Simulation summary

According to HSE06, orthorhombic SrCaSi [Pnma, No. 62] has a calculated least direct gap of 0.86 eV and a calculated band gap with spin-orbit coupling of 0.85 eV.